| formula | method | remark | result |
|---|---|---|---|
| Fd-3m magnesium orthogermanate (110) deposited on Pn-3m cuprous oxide (110), coincidence cell 2 | r2SCAN+rVV10 | - | work of separation 1.45 J/m²; shortest distance across 1.79 Å; interface dipole -0.320 eV |
| Pm-3m ScPd3(100) on Fm-3m PbSe(100) | r2SCAN+rVV10 | this method failed a lab check: work of separation | work of separation 1.64 J/m² |
| P-3m1 CaCd2Sb2(0001) deposited on Fd-3m germanium(111) | r2SCAN+rVV10 | - | work of separation 1.20 J/m²; shortest distance across 2.65 Å; interface dipole -0.832 eV |
| Fm-3m NaBr(100) on F-43m AlP(110) | r2SCAN+rVV10 | - | work of separation 0.259 J/m²; shortest distance across 2.53 Å; interface dipole -1.66 eV |
| C2/m Ni3Sn4(100) deposited on P6/mmm niobium diboride (0001), coincidence cell 2 | r2SCAN+rVV10 | - | work of separation 3.81 J/m²; shortest distance across 2.50 Å; contact potential -0.0694 eV |
| Fm-3m LaMg3(100) deposited on Pnma titanium monoboride (101) | r2SCAN+rVV10 | - | work of separation 2.82 J/m²; shortest distance across 2.35 Å; contact potential -0.603 eV |
| Im-3m niobium(110) deposited on Pnna bismuth tantalate (010) | r2SCAN+rVV10 | this method failed a lab check: work of separation | work of separation 1.66 J/m² |
| Fd-3m LaMg2(111) deposited on I-42d zinc cyanamide (110) | r2SCAN+rVV10 | this method failed a lab check: work of separation | work of separation 1.35 J/m² |
| Fm-3m Pd(110) on Pmc21 InGaN2(100) [wurtzite (11-20)] | r2SCAN+rVV10 | this method failed a lab check: work of separation | work of separation 2.47 J/m² |
| Pbam Bi2Al4O9(010) deposited on P21/m titanium trisulfide (10-1), coincidence cell 2 | r2SCAN+rVV10 | - | work of separation 0.199 J/m²; shortest distance across 3.03 Å; interface dipole -0.189 eV |
| P63/mmc WSe2(0001) on R-3m Sb2Te3(0001) | r2SCAN+rVV10 | - | work of separation 0.278 J/m²; shortest distance across 3.65 Å; interface dipole -0.0135 eV |
| P63/mmc Nb2AlC(0001) deposited on P3121 gallium phosphate (10-10), coincidence cell 2 | r2SCAN+rVV10 | this method failed a lab check: work of separation | work of separation 1.70 J/m² |
| Pnnm chromium tetraboride (101) deposited on Pnma barium carbonate (101) | r2SCAN+rVV10 | this method failed a lab check: work of separation | work of separation 0.640 J/m² |
| I-4 Hg2GeSe4(001) deposited on I-42d cadmium germanium arsenide (100) | r2SCAN+rVV10 | - | work of separation 0.847 J/m²; shortest distance across 2.50 Å; interface dipole -0.188 eV |
| P63/mmc Ti(10-10) on Pmn21 WTe2(001) | r2SCAN+rVV10 | - | work of separation 1.80 J/m²; shortest distance across 2.67 Å; contact potential -0.748 eV |
| Pnma lead chloride (101) deposited on P42/mnm titanium dioxide (100) | r2SCAN+rVV10 | - | work of separation 0.478 J/m²; shortest distance across 2.52 Å; interface dipole -0.167 eV |